non-crystalline In–Ga–Zn oxide with [In]:[Ga]:[Zn] = 2:3:1, O atom (bonded to 1 In and 2 Ga; to 1 In, 2 Ga and 1 Zn without the defect; 3.01 Å from the defect) at interstitial H (charge +1; as a hydroxyl; nearest metals Ga at 2.4 Å, Ga at 2.6 Å, In at 2.7 Å, Ga at 2.8 Å and Ga at 3.0 Å) by LAK on r2SCAN geometries (remark: such values missed their lab check; a learned potential made the glass) -> quadrupole coupling C_Q of ¹⁷O 4.98 MHz
parallel bilayer of CdCl2 on HfSe2 with its upper layer shifted 5/6 of the cell's long diagonal from AbC CaB stacking, ABC notation read from the bottom, anion planes capitalized, common strained lattice, AbC AbC reached at 1/3 by r2SCAN+rVV10 (remark: not checked against measurements) -> energy relative to AbC AbC stacking 42.29 meV per unit cell, interlayer spacing between the facing atomic planes 3.470 Å, electrostatic potential step (vacuum above minus below) 57.1 mV
wurtzite-type AlN doped with titanium on 8.33% of the cation sites and carbon on 8.33% of the anion sites, zero external stress, single Al₄₄Ti₄C₄N₄₄ SQS cell, concerted ferroelectric switching via layered hexagonal geometry by DFT-LDA (remark: the same calculation in r2SCAN+rVV10 missed its lab check; real films switch at far lower fields) -> intrinsic coercive field from the path's steepest slope (forward) 20.5 MV/cm, intrinsic coercive field from the path's steepest slope (backward) 19.3 MV/cm
amorphous Si3N4 with 4.3 F and 4.3 NH per nm², etch step (*N)2(*NH)SiF + HF(g) + NH3(g) → (*N)(*NH)SiF2 + *NH + NH3(g) (HF breaking the Si-N back bond (to *N), with NH3 as the proton's relay), at the Si that starts bonded to F at 1.59, N at 1.69, N at 1.80 and N at 1.84 Å, whose 1.84 Å bond breaks, 1.16 nm² cell by HSE06-D3(BJ)//r2SCAN+rVV10 (remark: its edge-sharing tetrahedra may be unusually reactive; one patch of a glass that a learned potential made; one site of one small amorphous model; the surface is metastable, as it has a lower form) -> computed gap of the thin slab with its surface states (after the step, with any gaseous product gone) 5.09 eV, highest occupied level of the slab (after the step, with any gaseous product gone, relative to vacuum) -7.11 eV, lowest unoccupied level of the slab (after the step, with any gaseous product gone, relative to vacuum) -2.02 eV
monoclinic HfO₂(-111) hydroxylated to 2.3 bridged and 2.3 terminal OH groups/nm², N atom (bonded to 2 C and Al, and to Hf of the surface; one of 2 alike) of intact adsorbed Al(NMe2)3, surface coverage 0.76 nm⁻² by r2SCAN+rVV10 -> shortest bond length N-C 1.48 Å, longest bond length N-C 1.49 Å, bond length N-Al 1.93 Å, bond length N-Hf (to the surface) 2.39 Å, height above the adsorbate-free surface's top heavy atom 0.6 Å
nitrided SiO₂/4H-SiC(11-20), Si atom (bonded to 1 O at 1.61 Å, 2 N at 1.72 to 1.87 Å and 1 C at 1.86 Å; 2.0 Å from the defect's centre; 0.7 Å into the 4H-SiC from the interface) at interstitial H (charge +1; 1.9 Å into the 4H-SiC from the interface) in a stack by PBEsol ΔSCF on HSE06 geometries (remark: atoms' shifts narrowly missed their lab check; one small model of the interface; the frozen core made Si's shifts 12% too large in test molecules) -> core-level Si 2p binding-energy shift (relative to the mean line inside the 4H-SiC without the defect) 2.17 eV, initial-state part of the Si 2p shift (relative to the mean line inside the 4H-SiC without the defect) 1.69 eV, final-state (screening) part of the Si 2p shift (relative to the mean line inside the 4H-SiC without the defect) 0.48 eV
a-In-Ga-O (cation ratio In:Ga = 1:5), Ga atom (bonded to 5 O at 1.92 to 1.96 Å), defect-free quenched configuration #7 by HSE06 on r2SCAN geometries (remark: such values missed their lab check; a learned potential made the glass) -> quadrupole coupling C_Q of ⁷¹Ga 19.2 MHz
SiO₂/Si(111) stack, O atom (bonded to 2 Si at 1.63 to 1.66 Å with an angle of 137°; 3.3 Å from the defect's centre; 0.8 Å into the amorphous SiO2 from the interface) at interstitial H (charge 0; spin moment 1 μB; 2.0 Å into the amorphous SiO2 from the interface) in a stack by PBEsol ΔSCF on HSE06 geometries (remark: atoms' shifts narrowly missed their lab check; one small model of the interface; a bond of the stack has broken) -> initial-state part of the O 1s shift (relative to the same atom without the defect) 0.03 eV, final-state (screening) part of the O 1s shift (relative to the same atom without the defect) -0.02 eV